formula; space group; case; functional; remark; result
La4GeP2Se; P-1; -; DFT-PBEsol; -; formation energy -1.50 eV per atom
Mn2HfWO8 (manganese hafnium tungsten oxide); Cmmm; N_O (next to 2 Mn and 1 W), 1 of 16 replaced; DFT-r2SCAN; "not the ground state; doubtful: it includes the strain energy of another functional's geometry"; substitutional energy 3.81 eV
Co2NiAl3 intermetallic; P3m1; (11-20) facet, slab thickness = 6.7 Å; DFT-r2SCAN; -; net spin moment 0.57 Bohr magnetons per atom
As2 In5 N3; R-3m; P_N (site 1 of 2), 11.1% P-doped; DFT-PBEsol; doubtful: the cells may differ in a second way, such as a distortion that only some of them made, so their differences needn't come from the stated change; "lattice parameter a 3.501 Å; cell length c 47.75 Å; average of the 6 shortest interatomic distances from the doping site 2.633 Å; volumetric strain based on volume per atom 3.600 %"